Q: What does r²SCAN+rVV10 give for the reaction Al(CH3)3(g) + NH2* → NH(Al(CH3)2)* + CH4(g) (exchange with a surface group; the two bonds swap partners) at a surface Ga atom on otherwise clean GaN(10-10) (a neighbouring N bears H, 1.32 nm² cell)?
A: The interatomic distance of the newly created Al-N bond in the reaction product is 1.83 Å.